DFT results

[r²SCAN+U shifted to the HSE06 gap] KFe(SO5)(SO4) in #11: direct absorption edge (α = 1 μm⁻¹) = 2.77 eV, calculated blueshift of the absorption onset from the bandgap = 0.00 eV, direct absorption edge (α = 10 μm⁻¹) = 2.79 eV, absorption coefficient at 589 nm from direct transitions = 0.00 per μm, ideal solar cell efficiency η (thickness L = 0.5 μm, direct absorption) = 7.3 %